Calculated properties

Task: estimate the r²SCAN with HSE06 band edges result for interstitial W in monoclinic WO3 in P21/c (in the growth that favours it most) (remark: further charges may be stable).
Answer: formation energy with Fermi level in mid gap -5.78 eV

Task: estimate the r²SCAN with HSE06 band edges result for Cl on F's site in AlF3 in P4/nmm (site 8j at 0.12 0.12 0.09, in the growth that favours it most).
Answer: formation energy with Fermi level in mid gap 0.23 eV

Q: What does r²SCAN with HSE06 band edges give for chromium on the niobium site (Cr_Nb) in Bi7Nb3O18 in P1 (1a site (0.83, 0.64, 0.79), most favorable growth conditions for the defect)?
A: The formation energy with Fermi level in mid gap is 0.87 eV.

Task: estimate the r²SCAN+rVV10 with HSE06 band edges result for Co on Mo's site in 3R-MoS2 in R3m (in the growth that favours it most).
Answer: formation energy with Fermi level in mid gap 2.70 eV

Task: estimate the r²SCAN with HSE06 band edges result for oxygen on the fluorine site (O_F) in Mg2NF in I41/amd (growth conditions giving the lowest defect formation energy) (remark: further charges may be stable).
Answer: formation energy with Fermi level in mid gap 1.06 eV

Q: What does r²SCAN with HSE06 band edges give for In on Ba's site in Ba2InTaO6 in Fm-3m (in the growth that favours it most) (remark: further charges may be stable)?
A: The formation energy with Fermi level in mid gap is 1.60 eV.

Q: What does r²SCAN with HSE06 band edges give for fluorine on the oxygen site (F_O) in beta-AgVO3 in Cm (2a site at x = 0.29, y = 0, z = 0.62, in equilibrium with the competing phases the host would decompose into) (remark: further charges may be stable)?
A: The formation energy with Fermi level in mid gap is 0.21 eV.

Q: What does r²SCAN with HSE06 band edges give for W on Sb's site in LaSb3O9 in Cmcm (site 8f at 0 0.38 0.59, in the growth that favours it most) (remark: further charges may be stable)?
A: The formation energy with Fermi level in mid gap is -0.43 eV.

Task: estimate the r²SCAN with HSE06 band edges result for antimony on the tin site (Sb_Sn) in TiSn3O8 in Immm (2b position, fractional coordinates 0, 0.5, 0.5, optimal growth conditions for forming the defect).
Answer: formation energy with Fermi level in mid gap -0.93 eV

Task: estimate the r²SCAN with HSE06 band edges result for promethium on the barium site (Pm_Ba) in BaZnAsF in P4/nmm (growth conditions giving the lowest defect formation energy) (remark: further charges may be stable).
Answer: formation energy with Fermi level in mid gap 0.28 eV

Q: What does r²SCAN with HSE06 band edges give for tin on the antimony site (Sn_Sb) in BiSnSbO6 in P312 (growth conditions giving the lowest defect formation energy)?
A: The formation energy with Fermi level in mid gap is 0.12 eV.

Q: What does r²SCAN with HSE06 band edges give for niobium on the hafnium site (Nb_Hf) in MgHf2O5 in Cmcm (growth conditions giving the lowest defect formation energy)?
A: The formation energy with Fermi level in mid gap is -0.48 eV.

Task: estimate the r²SCAN with HSE06 band edges result for Ti on Ta's site in ZnTa2O6 in P42/mnm (in the growth that favours it most).
Answer: formation energy with Fermi level in mid gap 0.25 eV

Q: What does r²SCAN with HSE06 band edges give for barium on the zinc site (Ba_Zn) in Ba3ZnNb2O9 in P-3m1 (growth conditions giving the lowest defect formation energy)?
A: The formation energy with Fermi level in mid gap is 2.89 eV.

Q: What does r²SCAN+rVV10 with HSE06 band edges give for interstitial cadmium (Cd_i) in MgCd3Se4 in P-43m (growth conditions giving the lowest defect formation energy) (remark: further charges may be stable)?
A: The formation energy with Fermi level in mid gap is 0.44 eV.

Q: What does r²SCAN+rVV10 with HSE06 band edges give for manganese on the magnesium site (Mn_Mg) in SrMg2Sb2 in P-3m1 (growth conditions giving the lowest defect formation energy)?
A: The formation energy with Fermi level in mid gap is 0.12 eV.

Q: What does r²SCAN with HSE06 band edges give for titanium on the aluminum site (Ti_Al) in α-quartz-type AlPO4 (growth conditions giving the lowest defect formation energy)?
A: The formation energy with Fermi level in mid gap is 0.58 eV.

Q: What does r²SCAN with HSE06 band edges give for niobium on the molybdenum site (Nb_Mo) in double perovskite Ba2MgMoO6 (growth conditions giving the lowest defect formation energy)?
A: The formation energy with Fermi level in mid gap is 0.23 eV.

Q: What does r²SCAN with HSE06 band edges give for tin on the bismuth site (Sn_Bi) in BiTa7O19 in P-6c2 (growth conditions giving the lowest defect formation energy)?
A: The formation energy with Fermi level in mid gap is 0.60 eV.

Task: estimate the r²SCAN with HSE06 band edges result for La on Ca's site in Ca3Al2O6 in I4/mmm (site 4e at 0 0 0.18, in the growth that favours it most).
Answer: formation energy with Fermi level in mid gap -0.53 eV

Task: estimate the r²SCAN with HSE06 band edges result for nickel on the zinc site (Ni_Zn) in schafarzikite-type ZnSb2O4 (growth conditions giving the lowest defect formation energy).
Answer: formation energy with Fermi level in mid gap 0.04 eV

Q: What does r²SCAN with HSE06 band edges give for chlorine on the oxygen site (Cl_O) in Cd3SiO5 in P4/nmm (2c site at fractional coordinates (0.25, 0.25, 0.89), growth optimized for forming this defect) (remark: further charges may be stable; Its formation energy is below zero at every Fermi level, so either the crystal takes up this defect in bulk, or a competing phase that would limit it isn't listed)?
A: The formation energy with Fermi level in mid gap is -1.36 eV.

Q: What does r²SCAN with HSE06 band edges give for Ti on Zn's site in wurtzite ZnO in P63mc (in the growth that favours it most) (remark: further charges may be stable)?
A: The formation energy with Fermi level in mid gap is -1.66 eV.

Q: What does r²SCAN with HSE06 band edges give for a potassium interstitial (K_i) in beta-Ga2O3 (growth conditions giving the lowest defect formation energy)?
A: The formation energy with Fermi level in mid gap is 4.53 eV.

Q: What does r²SCAN with HSE06 band edges give for gadolinium on the calcium site (Gd_Ca) in CaBi2O4 in C2/m (growth conditions giving the lowest defect formation energy) (remark: further charges may be stable)?
A: The formation energy with Fermi level in mid gap is -0.12 eV.

Task: estimate the r²SCAN with HSE06 band edges result for a hydrogen interstitial (H_i) in Ba3In2O6 in I4/mmm (growth conditions giving the lowest defect formation energy).
Answer: formation energy with Fermi level in mid gap -0.03 eV

Task: estimate the r²SCAN+rVV10 with HSE06 band edges result for gadolinium on the palladium site (Gd_Pd) in PdGeSeS2 in C2/m (growth conditions giving the lowest defect formation energy).
Answer: formation energy with Fermi level in mid gap 1.55 eV

Q: What does r²SCAN with HSE06 band edges give for antimony on the germanium site (Sb_Ge) in La2MgGeO6 in R-3 (growth conditions giving the lowest defect formation energy)?
A: The formation energy with Fermi level in mid gap is 0.22 eV.

Task: estimate the r²SCAN with HSE06 band edges result for interstitial scandium (Sc_i) in Sc2In4O9 in P-3c1 (growth conditions giving the lowest defect formation energy) (remark: further charges may be stable).
Answer: formation energy with Fermi level in mid gap 0.33 eV

Task: estimate the r²SCAN with HSE06 band edges result for K on Hf's site in HfO2 in Pca21 (in the growth that favours it most).
Answer: formation energy with Fermi level in mid gap 1.05 eV

Q: What does r²SCAN with HSE06 band edges give for titanium on the yttrium site (Ti_Y) in alpha-Y2TiO5 (4c site at fractional coordinates (0.14, 0.25, 0.56), growth optimized for forming this defect)?
A: The formation energy with Fermi level in mid gap is 0.17 eV.

Q: What does r²SCAN+rVV10 with HSE06 band edges give for manganese on the cadmium site (Mn_Cd) in HgCdTe2 in P3m1 (growth conditions giving the lowest defect formation energy)?
A: The formation energy with Fermi level in mid gap is 0.08 eV.